When CH2CHCHCH2 on the mixed hafnium/nitrogen-terminated HfN (100) surface is calculated with detailed balance with unit sticking on RPBE//rev-vdW-DF2 (remark: the same calculation in rev-vdW-DF2 missed its lab check on binding energies), the log10 of the desorption rate constant in s⁻¹ (200 °C) is 2.6, the log10 of the desorption rate constant in s⁻¹ (300 °C) is 5.2 and the log10 of the desorption rate constant in s⁻¹ (400 °C) is 7.0.

When Al(CH3CH(CH2)CH3)I2 adsorbed on Al/Cu-terminated θ-CuAl2(101) is calculated with detailed balance with unit sticking on RPBE//rev-vdW-DF2 (remark: the same calculation in rev-vdW-DF2 missed its lab check on binding energies; some starts fell apart, so it may be short-lived), the log10 of the desorption rate constant in s⁻¹ (200 °C) is 11.6, the log10 of the desorption rate constant in s⁻¹ (300 °C) is 12.7 and the log10 of the desorption rate constant in s⁻¹ (400 °C) is 13.4.

We ran detailed balance with unit sticking on optB88-vdW//rev-vdW-DF2 on adsorbed SiH3OCH3 on ZrSi2(021) (axes c < a < b) with Si termination (remark: the same calculation in rev-vdW-DF2 missed its lab check on binding energies) and found that its log10 of the desorption rate constant in s⁻¹ (200 °C) is 10.4, its log10 of the desorption rate constant in s⁻¹ (300 °C) is 11.8 and its log10 of the desorption rate constant in s⁻¹ (400 °C) is 12.8.

When Rh(CH2CHCH2)3 on Rh(111) is calculated with detailed balance with unit sticking on r²SCAN+rVV10//rev-vdW-DF2 (remark: the same calculation in rev-vdW-DF2 missed its lab check on binding energies; the slab's lower magnetic state isn't used), the log10 of the desorption rate constant in s⁻¹ (200 °C) is -7.0, the log10 of the desorption rate constant in s⁻¹ (300 °C) is -2.7 and the log10 of the desorption rate constant in s⁻¹ (400 °C) is 0.2.

When atomic I adsorbed on Al-terminated D023-ZrAl3(110) is calculated with detailed balance with unit sticking on r²SCAN+rVV10//rev-vdW-DF2 (remark: the same calculation in rev-vdW-DF2 missed its lab check on binding energies), the log10 of the desorption rate constant in s⁻¹ (200 °C) is -19.3, the log10 of the desorption rate constant in s⁻¹ (300 °C) is -13.5 and the log10 of the desorption rate constant in s⁻¹ (400 °C) is -9.5.

When HN(CH3)2 on Al/Cu-terminated η2-CuAl(001) (axis setting b < c < a) is calculated with detailed balance with unit sticking on RPBE//rev-vdW-DF2 (remark: the same calculation in rev-vdW-DF2 missed its lab check on binding energies), the log10 of the desorption rate constant in s⁻¹ (200 °C) is 10.8, the log10 of the desorption rate constant in s⁻¹ (300 °C) is 11.8 and the log10 of the desorption rate constant in s⁻¹ (400 °C) is 12.5.

When PF3 adsorbed on Al-terminated Ni2Al3(10-11) is calculated with detailed balance with unit sticking on rev-vdW-DF2 (remark: this method missed its lab check on binding energies; an adsorbate has partly split; some starts fell apart, so it may be short-lived), the log10 of the desorption rate constant in s⁻¹ (200 °C) is -2.6, the log10 of the desorption rate constant in s⁻¹ (300 °C) is 0.6 and the log10 of the desorption rate constant in s⁻¹ (400 °C) is 2.9.

When PF3(ads) on the mixed Ni–Si termination of NiSi(010) (unit cell edges b < a < c) is calculated with detailed balance with unit sticking on optB88-vdW//rev-vdW-DF2 (remark: the same calculation in rev-vdW-DF2 missed its lab check on binding energies), the log10 of the desorption rate constant in s⁻¹ (200 °C) is 6.3, the log10 of the desorption rate constant in s⁻¹ (300 °C) is 8.0 and the log10 of the desorption rate constant in s⁻¹ (400 °C) is 9.1.